* Ba2Ca2Au4As3P (Cm): DFT (r2SCAN) average distance d_avg from As to the 3 nearest atoms 2.600 Å, average distance d_avg from P to the 3 nearest atoms 2.507 Å
* Sb4AsPS4 (Cm): r2SCAN+D3(BJ) average distance d_avg from As to the 3 nearest atoms 2.562 Å, average distance d_avg from P to the 3 nearest atoms 2.511 Å